Calculated properties

1. HgO3V [#2]: r²SCAN high-frequency dielectric constant ε_∞ 5.79
2. Na5SbS4Cl2 [Amm2]: r²SCAN high-frequency dielectric constant ε_∞ 3.20